Within r²SCAN+rVV10, NbV2Te6 (space group C2/m, monoclinic) is found to have a strain ε of the layer when freed from the bulk of -0.4 %, an interlayer distance in the bulk crystal of 6.98 angstrom and a minimum interatomic separation between neighbouring layers of 3.96 angstrom. Within r²SCAN+rVV10, AgSnTeSe (space group R-3m, rhombohedral) is found to have a strain ε of the layer when freed from the bulk of -0.3 %, an interlayer distance in the bulk crystal of 14.13 angstrom and a minimum interatomic separation between neighbouring layers of 3.95 angstrom. Sr2PdGe (space group R3m, rhombohedral) was studied in r²SCAN+rVV10, where its strain ε of the layer when freed from the bulk equals 1.9 %, its interlayer distance in the bulk crystal equals 8.07 angstrom and its minimum interatomic separation between neighbouring layers equals 4.83 angstrom. BiPoI (space group P3m1, trigonal) was studied in r²SCAN+rVV10, where its strain ε of the layer when freed from the bulk equals 0.0 %, its interlayer distance in the bulk crystal equals 6.98 angstrom and its minimum interatomic separation between neighbouring layers equals 4.00 angstrom. Within r²SCAN+rVV10, Ba2Rh2GeSi (space group P4mm, tetragonal) is found to have a strain ε of the layer when freed from the bulk of 0.0 %, an interlayer distance in the bulk crystal of 9.77 angstrom and a minimum interatomic separation between neighbouring layers of 4.97 angstrom. Within r²SCAN+rVV10, CeP2O6F2 (space group P-3m1, trigonal) is found to have a strain ε of the layer when freed from the bulk of -1.0 %, an interlayer distance in the bulk crystal of 5.22 angstrom and a minimum interatomic separation between neighbouring layers of 3.02 angstrom. Within r²SCAN+rVV10, Zr2PS2 (space group R-3m, rhombohedral) is found to have a strain ε of the layer when freed from the bulk of 0.0 %, an interlayer distance in the bulk crystal of 8.94 angstrom and a minimum interatomic separation between neighbouring layers of 3.62 angstrom. MoTeSe (space group R3m, rhombohedral) was studied in r²SCAN+rVV10, where its strain ε of the layer when freed from the bulk equals -0.2 %, its interlayer distance in the bulk crystal equals 6.81 angstrom and its minimum interatomic separation between neighbouring layers equals 3.89 angstrom.